DFT results

With r2SCAN ΔSCF on r2SCAN+rVV10 geometries, we obtain for a surface Mo atom (bonded to 10 Mo, and to O of the adsorbate; 0.1 Å above the adsorbate-free surface's top heavy atom; one of 2 alike) beside intact adsorbed butanal on clean (110) surface of molybdenum (coverage 0.89 per nm²) (remark: its lab check passed, but had no case like this) a core-level Mo 3d5/2 binding energy (from the Fermi level, calibrated to one measured line) of 227.87 eV, a core-level Mo 3d5/2 binding-energy shift (relative to the substrate's own line) of -0.03 eV, an initial-state part of the Mo 3d5/2 shift (relative to the substrate's own line) of 0.12 eV and a final-state (screening) part of the Mo 3d5/2 shift (relative to the substrate's own line) of -0.15 eV.